Simulation summary

## NaAu(SO<sub>4</sub>)<sub>2</sub> in P2<sub>1</sub>/c
r2SCAN results
bulk modulus K: 27 GPa

## Mg<sub>6</sub>Pd<sub>5</sub>Pt in Cmmm
r2SCAN results
imaginary part of the dielectric constant due to interband transitions at 3 eV: 7.3
imaginary part of the dielectric constant due to interband transitions at 5 eV: 4.1

## Ca3AgIn in Cmcm
r2SCAN results
width of the photon-energy range with hyperbolic dispersion: 0.00 eV
average interband contribution to Im(ε) in the 800–2500 nm range: 29

## CaIr<sub>2</sub>As<sub>2</sub> in P4/nmm
r2SCAN results
plasma frequency: 3.83 eV
rms electron group velocity at E<sub>F</sub>: 5.42 ×10⁵ m/s
ρ<sub>0λ</sub> product: 19.3 ×10⁻¹⁶ Ω m²
plasma frequency along the direction where it is lowest: 1.97 eV
largest principal plasma frequency: 4.49 eV
resistivity–mean free path product along the best axis: 14.4 ×10⁻¹⁶ Ω m²

## K3Tl3MnO8 in R-3m
r2SCAN results
m<sub>e</sub>* (DOS): 0.45 m0
N<sub>C</sub> (300 K): 7.5e+18 cm⁻³
CB1–CB2 separation within the CBM spin channel: 0.86 eV
m<sub>h</sub>*: 2.1 m0
hole density-of-states effective mass: 2.3 m0
VB effective density of states at room temperature: 8.9e+19 cm⁻³

## Mg<sub>3</sub>CdSe<sub>4</sub> in P-43m
r2SCAN+rVV10 shifted to the HSE06 gap results
optical absorption edge at 10 μm⁻¹ (direct transitions only): 4.11 eV
direct contribution to the absorption coefficient at 589 nm: 0.00 per μm
ideal solar conversion efficiency of a 0.5 micron thick PV cell without phonon-assisted absorption: 3.9 %

## LaPdGa<sub>3</sub>Ge in I4mm
r2SCAN results
CIELAB lightness: 80
a* coordinate in CIELAB color space: -2
b* coordinate in CIELAB colour space: -1
C* value in CIELAB color space: 2

## HfZr<sub>2</sub>IrCu<sub>2</sub>Al<sub>3</sub> in Amm2
r2SCAN results
modulus of rigidity: 73.3 GPa
elastic modulus (E): 188 GPa
Poisson's ratio: 0.28
mass density: 8.40 g/cc
inverse volume compressibility: 146 GPa
universal anisotropy index A^U: 0.66

## Pd<sub>2</sub>CuAu in P4/mmm
r2SCAN results
average QTAIM charge of Pd: -0.06 e
average QTAIM charge of Cu: 0.38 e
average QTAIM charge of Au: -0.26 e

## Cs<sub>2</sub>Tb<sub>2</sub>NpSe<sub>6</sub> in C2/m
r2SCAN+rVV10 results
E<sub>f</sub>: -1.9 eV atom⁻¹

## RaCuSF in P4/nmm
r2SCAN results
energy spacing of the two uppermost valence bands: 0.00 eV

## Mg<sub>3</sub>Al<sub>8</sub> in C2/m
r2SCAN results
unscreened Drude plasma frequency ħω_p: 9.11 eV
smallest principal Drude plasma energy ħω_p: 8.83 eV
lowest plasmon frequency: 14.57 eV
quasi-static Q<sub>LSPR</sub> (−ε<sub>1</sub>/ε<sub>2</sub>) at 633 nm: 1.3
α<sub>s</sub> (opaque sample): 13 %
visible light transmission (VLT) through a 10 nm film: 9 %